First-principles data

crystal & space group & system & method & remark & result \\
\hline
Y$_3$Sc$_5$N$_8$ & Cm & - & DFT (LDA) & - & calculated highest occupied to lowest unoccupied eigenvalue gap 0.000 eV \\
MgCd$_2$Cl$_6$ & C2/m & - & SevenNet-l3i5+D3(BJ) (machine-learned potential) & - & VRH shear modulus G 10.53 GPa; Young's modulus E in the Hill approximation 27.06 GPa; Poisson's ratio (Voigt–Reuss–Hill average) 0.285 \\
Mo$_5$Ag & P2/m & (100) surface, film 10.7 angstroms in thickness & DFT-PBEsol & - & surface energy γ 2.98 J/m^2 \\
HfZr$_2$S$_3$Se$_3$ & Cm & - & rev-vdW-DF2 & - & calculated energy band gap 0.41 eV \\
VMo$_4$ & R$\bar{3}$m & point defect Nb$_{V}$, 1 out of 7 & SOGGA & doubtful: it includes the strain energy of another functional's geometry & ΔE$_{sub}$ 0.17 eV \\
Fe$_3$Sn$_2$Ge & P6/mmm & - & revTPSS & not the ground state & average DOS within approximately ±0.4 eV of the Fermi level 0.697 states/eV per atom; spin polarization ratio near the Fermi energy -18.30 %; largest local magnetic moment (spin contribution) 2.196 Bohr magnetons \\
Pb$_2$O$_3$ (dilead trioxide) & R$\bar{3}$ & (11$\bar{2}$0) surface, film 8.6 angstroms in thickness & DFT (LDA) & - & conduction band minimum below the vacuum level 5.29 eV \\
MoPt$_4$ & I4/m & (100) surface, film 9.3 angstroms in thickness & DFT-HSE06 & - & average DOS within approximately ±0.2 eV of the Fermi level 0.591 states/eV per atom \\